Al3 F1 O4 [Cmcm]
functional: DFT (r2SCAN)
theoretical energy band gap: 5.79 eV

Ag2 Cl8 Fe1 Na4 [I4/mmm]
functional: hybrid DFT (HSE06)
theoretical energy band gap: 3.15 eV

In2 Mn5 N5 [I4/mmm]
functional: DFT (r2SCAN)
theoretical energy band gap: 0.00 eV

Y11MnGa20O48 [C2]
functional: r2SCANh
theoretical energy band gap: 2.34 eV

Ag1 K1 Li1 S4 Sb1 [P4̄2₁m]
functional: hybrid DFT (HSE06)
theoretical energy band gap: 2.33 eV

O11 Ta2 Te2 [P2₁/c]
functional: hybrid DFT (HSE06)
theoretical energy band gap: 2.84 eV

Ca3TbAu2As4 [R-3m]
functional: DFT (r2SCAN)
remark: 4f levels left out
theoretical energy band gap: 0.00 eV

Ba7 Ca8 O16 Pb1 [Pm]
functional: r2SCAN0
theoretical energy band gap: 5.06 eV

LiBaSb [P63/mmc]
functional: hybrid DFT (HSE06)
theoretical energy band gap: 1.26 eV

Fe3 Ni3 Te6 Tl2 [P6̄]
functional: DFT (r2SCAN)
theoretical energy band gap: 0.00 eV

AgPb3SiSe4Br3 [P63]
functional: hybrid DFT (HSE06)
theoretical energy band gap: 2.93 eV

Co1 La1 Y2 [Pnma]
functional: DFT (r2SCAN)
theoretical energy band gap: 0.00 eV